{"compound": "Ti3Al", "space_group": "P63/mmc", "method": "r²SCAN", "sum of the elastic compliance constants s11 and s12 at 0 K [1/TPa]": 3.99, "elastic compliance constant s13 at T = 0 K [1/TPa]": -1.09, "elastic compliance constant s33 at T = 0 K [1/TPa]": 4.77}
{"compound": "ZrTiN2", "space_group": "#166", "method": "r²SCAN", "sum of the elastic compliance constants s11 and s12 at 0 K [1/TPa]": 2.18, "elastic compliance constant s13 at T = 0 K [1/TPa]": -0.85, "elastic compliance constant s33 at T = 0 K [1/TPa]": 2.85}
{"compound": "HoPtSn", "space_group": "P-62m", "method": "r²SCAN", "sum of the elastic compliance constants s11 and s12 at 0 K [1/TPa]": 5.50, "elastic compliance constant s13 at T = 0 K [1/TPa]": -3.01, "elastic compliance constant s33 at T = 0 K [1/TPa]": 9.30}
{"compound": "Cr2N", "space_group": "P-31m", "method": "r²SCAN", "sum of the elastic compliance constants s11 and s12 at 0 K [1/TPa]": 3.21, "elastic compliance constant s13 at T = 0 K [1/TPa]": -1.08, "elastic compliance constant s33 at T = 0 K [1/TPa]": 3.86}
{"compound": "orthorhombic yttrium orthocobaltite", "method": "r2SCAN+U", "elastic compliance constant s11 at T = 0 K [1/TPa]": 4.87, "elastic compliance constant s22 at T = 0 K [1/TPa]": 3.04, "elastic compliance constant s33 at T = 0 K [1/TPa]": 4.63, "elastic compliance constant s12 at T = 0 K [1/TPa]": -0.87, "elastic compliance constant s13 at T = 0 K [1/TPa]": -2.31, "elastic compliance constant s23 at T = 0 K [1/TPa]": -0.74}
{"compound": "tetradymite-type Sb2Te2Se", "space_group": "R-3m", "method": "r2SCAN+rVV10", "sum of the elastic compliance constants s11 and s12 at 0 K [1/TPa]": 12.0, "elastic compliance constant s13 at T = 0 K [1/TPa]": -6.36, "elastic compliance constant s33 at T = 0 K [1/TPa]": 36.6}
{"compound": "Bi2In4S9", "space_group": "#165", "method": "r²SCAN", "sum of the elastic compliance constants s11 and s12 at 0 K [1/TPa]": 8.10, "elastic compliance constant s13 at T = 0 K [1/TPa]": -4.20, "elastic compliance constant s33 at T = 0 K [1/TPa]": 14.0}
{"compound": "orthorhombic perovskite monostrontium ruthenate", "method": "r²SCAN", "elastic compliance constant s11 at T = 0 K [1/TPa]": 5.29, "elastic compliance constant s22 at T = 0 K [1/TPa]": 4.25, "elastic compliance constant s33 at T = 0 K [1/TPa]": 5.68, "elastic compliance constant s12 at T = 0 K [1/TPa]": -0.81, "elastic compliance constant s13 at T = 0 K [1/TPa]": -2.43, "elastic compliance constant s23 at T = 0 K [1/TPa]": -1.65}